## SiO2(101) (α-cristobalite, 4.9 single silanols/nm²), band of the Hf-O stretch of OH bonded to Hf (the 3rd highest in wavenumber of 3 such; 2 modes per cell) at the reacting site before the step Hf-O-H* + SiCl4 → Hf-O-SiCl3* + HCl (earlier: HfCl4 binds at O-H and loses Cl as HCl, then H2O replaces the grafted group's Cl with OH, releasing HCl (three times)), in-plane cell area of 1.6 nm²
DFT-PBEsol results
remark: not checked against measurements; rough, from few k-points
infrared intensity (per cell, summed over both in-plane directions): 410 km/mol

## otherwise H-covered Si(110), band of the bend of SiH bonded to three Si (2 modes per cell) at the reacting site after the step NH3(g) → NH2* + H* (at two bonded surface atoms (bare Si and bare Si)), 1.3 nm² cell
rev-vdW-DF2 results
remark: not checked against measurements; the product may have lower forms
infrared intensity (per cell, field normal to the surface): 1.6 km/mol